When Y3Ir2Cu2Si4 (Immm) is calculated with r²SCAN, the atomic volume is 18 A^3/atom.

We ran r2SCAN+U on K2Mn(SO4)F3 (P21/c, monoclinic) and found that its bulk modulus divided by modulus of rigidity is 2.44, its longitudinal acoustic velocity is 4.21 km/s, its sound velocity vT (shear mode) is 2.17 km/s, its mean acoustic wave velocity is 2.43 km/s, its Debye characteristic temperature is 293 K and its minimum phonon thermal conductivity is 0.78 W/mK.

We ran r2SCAN+rVV10 on C6H8N4 (Pna21, orthorhombic) and found that its average electron effective mass is 2.00 m0.

We ran r²SCAN on Zr2Cu3Al (P63/mmc, hexagonal) and found that its bare intraband plasma frequency ħω_p is 3.74 eV, its minimum unscreened plasma energy over polarizations is 3.68 eV, its lowest plasmon excitation energy is 15.93 eV, its −ε1/ε2 at 633 nm is 0.29, its solar absorptance αs (opaque) is 38 % and its visible light transmission (VLT) through a 10 nm film is 24 %.

We ran r2SCAN+rVV10 on BaAsN (C2/m) and found that its ρλ product along the least favorable axis is 52.5 ×10⁻¹⁶ Ω m².

When Lu3RuO7 (Amm2, orthorhombic) is calculated with r²SCAN, the mean atoms-in-molecules (AIM) basin volume for Lu is 11.9 Å3, the mean atoms-in-molecules (AIM) basin volume for Ru is 9.6 Å3 and the mean atoms-in-molecules (AIM) basin volume for O is 12.8 Å3.

We ran r²SCAN on Sr3Au2Zn (Pnma, orthorhombic) and found that its DOS at the Fermi level is 0.56 per eV per atom.

When Na3Mn4Te6 (C2/m, monoclinic) is calculated with r2SCAN+rVV10, the unsigned on-site spin magnetic moment (Mn, w/ SOC) is 4.20 Bohr magnetons.

We ran r²SCAN on Ce2InGe2 (P4/mbm, tetragonal) and found that its 5p orbital population per In atom (occupied states) is 1.8, its band center ε_5p − EF of occupied In states is -2.56 eV, its 4s orbital population per Ge atom (occupied states) is 1.3, its band center ε_4s − EF of occupied Ge states is -8.51 eV, its 4p orbital population per Ge atom (occupied states) is 2.7 and its band center ε_4p − EF of occupied Ge states is -2.54 eV.

When the 121Sb Mössbauer spectrum of CsSb2F7 (C2/c) is calculated with r²SCAN, the chemical isomer shift of antimony with respect to InSb is -5.21 mm/s, the nuclear quadrupole coupling constant of antimony is 15.62 mm/s, the electric field gradient Vzz at Sb is -35.6 ×10²¹ V/m² and the electric field gradient asymmetry η at the antimony nucleus is 0.07.

We ran r²SCAN on Co5Zn (C2/m, monoclinic) and found that its DOS at the Fermi level is 0.60 per eV per atom.

When LaMnCuC (P4/nmm) is calculated with r²SCAN, the absorption cross section per particle volume (C_abs/V) for a small sphere immersed in water, 400 to 700 nm is 16 μm²/μm³ and the absorption cross section per particle volume (C_abs/V) for a small sphere immersed in water, 700 to 1350 nm is 4.4 μm²/μm³.

When CaHg4F12 (I4/mmm, tetragonal) is calculated with r²SCAN, the calculated band-gap energy (incl. SOC) is 0.00 eV.

We ran r²SCAN on CaInSn (P63/mmc, hexagonal) and found that its imaginary part of the dielectric constant due to interband transitions at 3 eV is 20 and its imaginary part of the dielectric constant due to interband transitions at 5 eV is 5.9.

When SrCuF6 (R-3m, rhombohedral) is calculated with r²SCAN, the ρλ product along the least favorable axis is 49.5 ×10⁻¹⁶ Ω m² and the degree of spin polarization of the current is 100 %.

When AgInSnSe4 (Imma) is calculated with r2SCAN+rVV10, the electric field gradient Vzz at Ag is -0.27 ×10²¹ V/m², the electric field gradient asymmetry η at the silver nucleus is 0.23, the electric field gradient Vzz at In is 2.89 ×10²¹ V/m², the electric field gradient asymmetry η at the indium nucleus is 0.65, the In NQCC (absolute value) is 53.9 MHz and the maximum indium nuclear quadrupole resonance (NQR) frequency is 8.67 MHz.